First-principles data

EuThGe2O7 in C2 | DFT (r2SCAN) | magnitude of the spin contribution to the europium magnetic moment in the presence of SOC: 6.66 Bohr magnetons | total spin magnetic moment with spin-orbit coupling: 6.96 μB per formula unit
Zr2Ni15Zn2 in R-3m | DFT (r2SCAN) | net magnetization: 0.3 Bohr magnetons per atom
Ag3TaF8 in C2/c | DFT (r2SCAN) | Bader volume averaged over Ag sites: 18.8 Å^3 | Bader volume averaged over Ta sites: 8.2 Å^3 | Bader volume averaged over F sites: 12.4 Å^3
NaPbScCl6 in P-31c | r²SCAN + spin-orbit coupling | spin splitting of the valence band: 0.00 meV | spin-splitting coefficient αVB: 0.00 eV Å | conduction band spin-splitting energy: 0.00 meV | k-linear conduction-band spin-splitting coefficient: 0.00 eV Å
Ta2WRu5B2 in P4/mbm, 99Ru Mössbauer spectroscopy | DFT (r2SCAN) | average Mössbauer isomer shift (IS) referenced to ruthenium metal: -0.10 mm/s
Pr2ThS5 in Pnma | hybrid DFT (HSE06) (remark: 4f levels left out) | calculated VBM–CBM gap: 2.2 eV
K2Cu2HgBr6 in C2/m | r²SCAN+rVV10 | V/N: 30 Å³/atom
KCr3O5 in C2/m | r²SCAN+U | NN Cr–O separation: 1.93 Å | NN K–O separation: 2.68 Å
ordered BiOI0.5Cl0.5 in P4mm | r²SCAN+rVV10 | electric field gradient Vzz at O: 0.98 ×10²¹ V/m² | O quadrupolar asymmetry parameter ηQ: 0.56 | magnitude of e²qQ/h at the O site: 0.609 MHz | highest nuclear quadrupole resonance frequency of oxygen: 0.173 MHz | electric field gradient Vzz at I: 3.15 ×10²¹ V/m² | I quadrupolar asymmetry parameter ηQ: 0.00
YAg3Sc2Se6 in C2/m | DFT (r2SCAN) | NN Sc–Se separation: 2.73 Å | NN Ag–Se separation: 2.80 Å | NN Y–Se separation: 2.86 Å
marinite Li2Mn(SO4)2 | r²SCAN+U | modulus of rigidity: 26.2 GPa | Young's modulus of elasticity: 66.6 GPa | Poisson's ratio: 0.27 | volumetric mass density: 2.75 g/cm³ | B: 47.5 GPa | universal elastic anisotropy index: 0.37
Sr2InBi4 in I4/mmm | r²SCAN+rVV10 | C11: 84.4 GPa | C12: 17.0 GPa | C13: 25.3 GPa | C33: 63.0 GPa | C44: 20.4 GPa | C66: 13.3 GPa
In2(BF4)F in Cm | r²SCAN+rVV10 | magnitude of e²qQ/h at the B site: 0.391 MHz | highest nuclear quadrupole resonance frequency of boron: 0.204 MHz
Bi2CuSnS5 in Cmc2_1 | hybrid DFT (HSE06) | calculated energy gap including spin-orbit interaction: 0.00 eV
BaLa2Mg3 in P4/mmm | DFT (r2SCAN) | modulus of rigidity: 16.5 GPa | Young's modulus of elasticity: 41.0 GPa | Poisson's ratio: 0.24 | volumetric mass density: 3.90 g/cm³ | B: 26.6 GPa | universal elastic anisotropy index: 2.3
SrBi4Ti4O15 in Cmc21 | hybrid DFT (HSE06) | calculated VBM–CBM gap: 4.1 eV
Y3GaC in Pm-3m | DFT (r2SCAN) | band center ε_2p − EF of occupied C states: -1.96 eV
BaIn2HfF8 in P2/m | DFT (r2SCAN) | calculated VBM–CBM gap: 2.4 eV
NiAl8 in I4/mmm | DFT (r2SCAN) | nickel 3d density of states at the Fermi energy per eV per nickel atom: 0.48 | aluminum 3p density of states at the Fermi energy per eV per aluminum atom: 0.26
LiPaICl4 in C2/m | r²SCAN+rVV10 shifted to the HSE06 gap | threshold energy for direct absorption of 1 per micrometer: 3.01 eV | calculated onset energy in excess of the band gap Eg: 0.00 eV | threshold energy for direct absorption of 10 per micrometer: 4.87 eV | absorption coefficient at 589 nm from direct transitions: 0.00 per μm | ideal solar cell efficiency for a 0.5 μm thick absorber with direct absorption only: 2.0 %
YScPt4Ga2 in P-6m2 | DFT (r2SCAN) (remark: metallic, and in good metals electrons carry most of the heat) | bulk-to-shear modulus ratio: 3.15 | vl: 4.18 km s⁻¹ | sound velocity vT (shear mode): 1.98 km s⁻¹ | mean acoustic wave velocity: 2.22 km s⁻¹ | Debye temperature: 253 K | glass limit of κ_lat: 0.66 W m⁻¹ K⁻¹
RhIrTaO6 in P4_2nm | DFT (r2SCAN) | formation energy per atom: -1.7 eV per atom
Sc3CuGa3Ge2 in P-62m | DFT (r2SCAN) | reflectance at 450 nm: 54 % | reflectance at 550 nm: 52 % | reflectance at 633 nm: 56 % | reflectance at 650 nm: 55 %
Ca3Th2PuN6 in C2/m | DFT (r2SCAN) | calculated Eg^dir: 1.06 eV | calculated energy gap including spin-orbit interaction: 0.89 eV